At the MACE-MPA-0 (machine-learned potential) level, MnRh6Co [P-6m2] (-2.4% uniaxial strain along [1-100]) shows a volume of 14 Å³ per atom.
According to LDA, monoclinic BaMoP2O8 [C2/m] (+1% (001) biaxial strain) (remark: doubtful) has a density of states within about 0.4 eV of the Fermi level of 0.250 states/eV per atom and a spin polarisation near the Fermi level of 90.69 %.
At the PBEsol level, hexagonal Co6ZrSiGe5 [P6mm] (2.5 GPa) shows a volume of 13 Å³ per atom.
According to r2SCAN, orthorhombic V3GeN [Cmcm] has a calculated band gap of 0.0 eV.
According to rigid-ion Morse (force field), high quartz (SiO2) (+1.5% (0001) biaxial strain) has a lowest optical phonon at the zone centre (negative if imaginary) of -52.73 cm⁻¹.
At the HSE06@PBE level, a 2D sheet of GaTe shows a calculated band gap of 2.2 eV.
At the PBEsol level, a 2D sheet of HfPtSSe3 shows a calculated smallest direct gap of 1.015 eV.
According to rev-vdW-DF2, Mg2SnGeO4 [Cm] (-1% uniaxial strain along [100]) has a lattice constant a of 4.339 Å, a lattice constant b of 4.328 Å, a lattice constant c of 11.04 Å, a density of 4.872 g/cm³, a mean distance to the nearest neighbour of 2.057 Å and a shortest distance from Ge to its first shell of neighbours of 1.925 Å.
At the vdW-DF level, monoclinic WCr3O12 [Pm] (+3.6% (001) biaxial strain) shows a calculated smallest direct gap of 1.225 eV.
At the HSE06 level, monoclinic TiHf2NbO8 [P2] (+1.5% axial strain in the [010] direction) shows a net moment of 0.1 μB per atom.
According to PBEsol, rhombohedral GaAl4Sb5 [R3m] has a calculated band gap of 0.6 eV. When Al0.8Ga0.2Sb (alloy, F-43m) is measured, the band gap is 1.49 eV (300 K, cast ingot, p-type 8.6e17 to 2.8e18 cm-3, optical).
At the PBEsol level, In2Al2S5O [C2] (-1% uniaxial strain along [100]) shows a mean electron mass of 0.15 electron masses.
According to PBE, rhombohedral CdGePSb [R3m] (in the CdGePAs lattice) (remark: doubtful) has a density of states within about 0.2 eV of the Fermi level of 0.515 states/eV per atom.
At the AM05 level, cubic RbPbI3 [Pm-3m] (in the CsPbI3 lattice) shows a mean electron mass of 0.17 electron masses.
At the LAK level, monoclinic RuCoNiGe6 [C2/c] (remark: doubtful: it includes the strain energy of another functional's geometry) shows an energy relative to the Imm2 order of 0.171 meV/atom.
At the PBE+D3(BJ) level, rhombohedral Rb4AsF [R-3m] shows a volume of 35 Å³ per atom.